layered hexagonal phase of Al0.75Sc0.25N with zirconium on 6.25% of the cation sites and a compensating cation-vacancy concentration of 2.08% of those sites, constrained to stay flat, εxx = εyy = 0% referred to the wurtzite phase's (0001) plane, one SQS realization, Al32Sc12Zr3N48 / GGA-PBEsol (remark: not checked against measurements) / energy above the wurtzite film: 158.6 meV per formula unit